Calculated properties

WC predicts that Sr2HfZrO6 (space group P4/mmm) has a formation enthalpy of -3.50 eV/atom.

DFT-PBEsol predicts that orthorhombic Al₃CuNiRh (space group Cmcm, No. 63) has a formation enthalpy of -0.48 eV/atom.

DFT-PBEsol gives trigonal GaBNP (space group P3m1, No. 156) a formation enthalpy of -0.48 eV/atom.

DFT-PBEsol predicts that monoclinic NiCo₂Pd₃Si₃ (space group Pm, No. 6) has a formation enthalpy of -0.57 eV/atom.

DFT-PBEsol gives tetragonal lithium hexafluoromanganate(IV) (space group P4̄2₁m, No. 113) a formation enthalpy of -2.43 eV/atom.

DFT-PBE gives trigonal CoMnPI (space group P3m1, No. 156) a formation enthalpy of -0.06 eV/atom.

AM05 predicts that GaAlO3 (space group R-3c) (remark: doubtful: it includes the strain energy of another functional's geometry) has a formation enthalpy of -2.38 eV/atom.

DFT-PBE gives TaNb2Fe3Si3 (space group Ima2) a formation enthalpy of -0.58 eV/atom.

DFT-PBE predicts that cubic Sn₂LaLiO₆ (space group Fm3̄m, No. 225) has a formation enthalpy of -1.96 eV/atom.

PBE+U predicts that orthorhombic VNbO₅ (space group Pnma, No. 62) has a formation enthalpy of -2.72 eV/atom.

DFT-PBE gives rhombohedral WTiNa₂O₆ (space group R3, No. 146) a formation enthalpy of -2.42 eV/atom.

WC predicts that TaSiGeC (space group R3m) has a formation enthalpy of 0.31 eV/atom.

DFT (r2SCAN) predicts that PbSi7C8 (space group P3m1) (remark: doubtful: it includes the strain energy of another functional's geometry) has a formation enthalpy of -0.01 eV/atom.

PBE+D3(BJ) predicts that PtSSe (space group P3m1) (P3m1 order with 12% unlike pairs) has a formation enthalpy of -0.38 eV/atom.

SevenNet-0 (machine-learned potential) gives orthorhombic Zr₂HfGeO₈ (space group Pmm2, No. 25) a formation enthalpy of -2.83 eV/atom.

DFT-PBE predicts that Fe2Hg3Sn2 (space group Pnma) has a formation enthalpy of 0.25 eV/atom.

DFT-PBEsol predicts that CuAu-I ordered InGaAs2 (space group P-4m2) has a formation enthalpy of -0.24 eV/atom.

PBE+D3(BJ) predicts that trigonal Ga₃InSe₂S₂ (space group P3m1, No. 156) has a formation enthalpy of -0.60 eV/atom.

DFT-PBEsol predicts that TiGeSi2O8 (space group P3m1) has a formation enthalpy of -2.54 eV/atom.

Measurements on NbGe2 (hexagonal, P6222) find a formation enthalpy of -0.301 eV/atom (298 K, derived from disproportionation temperature and thermodynamic data). DFT-PBE gives NbGe2 (space group Pnma) a formation enthalpy of -0.26 eV/atom.

DFT-PBEsol predicts that AlAg (space group R-3m) has a formation enthalpy of -0.07 eV/atom.

SCAN predicts that trigonal ordered Sn₁.₅Ge₀.₅C (space group P3m1, No. 156) (remark: doubtful: it includes the strain energy of another functional's geometry) has a formation enthalpy of 0.78 eV/atom.

PBE+D3(BJ) predicts that cubic tungsten triselenide (space group Pm3̄m, No. 221) has a formation enthalpy of 0.32 eV/atom.

DFT-PBEsol predicts that cubic NbPbO₃ (space group Pm3̄m, No. 221) has a formation enthalpy of -2.05 eV/atom.

PBE+D3(BJ) predicts that trigonal ordered SnS₁.₂₅Se₀.₇₅ (space group P3m1, No. 156) has a formation enthalpy of -0.48 eV/atom.

As measured, La2O3 (A-type hexagonal, P-3m1) has a formation enthalpy of -1793.7 kJ/mol. DFT (LDA) gives La2O3 (space group Pnma) (remark: doubtful: it includes the strain energy of another functional's geometry) a formation enthalpy of -3.70 eV/atom.

PET-OMat-S (machine-learned potential) predicts that orthorhombic CoMoTi (space group Ima2, No. 46) has a formation enthalpy of -0.16 eV/atom.

DFT-PBE gives tetragonal NiIrGe₄ (space group I4/mcm, No. 140) a formation enthalpy of -0.15 eV/atom.

DFT (r2SCAN) predicts that Re4S2SeTe5 (space group P3m1) (remark: doubtful: it includes the strain energy of another functional's geometry) has a formation enthalpy of 0.05 eV/atom.

DFT-PBEsol gives rhombohedral Al₆O (space group R3̄m, No. 166) a formation enthalpy of -0.41 eV/atom.

PBE+D3(BJ) predicts that rhombohedral Zn₆MgSe₇ (space group R3m, No. 160) (remark: doubtful: it includes the strain energy of another functional's geometry) has a formation enthalpy of -0.65 eV/atom.

PET-MAD-S 1.6+D3(BJ) (machine-learned potential) gives orthorhombic TaBiF₈ (space group Cmmm, No. 65) a formation enthalpy of -3.00 eV/atom.